r2SCAN molecular dynamics run on bare tetragonal SrTiO3(001), SrO-ended, recoil ejection of Sr from the surface, single trajectory, Sr bonded to 8 O atoms of the slab and 0.19 Å lower than the highest atom, given 11.77 eV of kinetic energy along the outward normal, 1.21 nm² supercell, T = 0 K finished: rise of the Sr (at 102.47 fs) = 3.53 Å, rise of the Sr (at 132.47 fs) = 4.02 Å, rise of the Sr (at 171.47 fs) = 4.53 Å